DFT results

Within r2SCAN, a (001)-oriented surface of zinc tungstate (ZnWO₄) (space group P2₁/c, #14) (top layer O, then O and ZnW) is found to have a theoretical energy gap at the surface of 1.09 eV.
Within r2SCAN+rVV10, the C₈H₁₈Cu₃N₁₂O₆S₂ (101̄) surface (space group P1̄, #2) (top layer N, then CuHO) is found to have a theoretical energy gap at the surface of 0.96 eV.
Within r2SCAN, the (110) surface of Ca2Rh3O8 (space group C2/m) (ending in O over O and Ca) is found to have a theoretical energy gap at the surface of 0.34 eV.
Within r2SCAN+rVV10, the Sr₂GeSe₂S₂ (010) surface (space group Ama2, #40) (top layer S, then 2 Se, Ge, Sr, S and 2 Sr) is found to have a theoretical energy gap at the surface of 1.00 eV.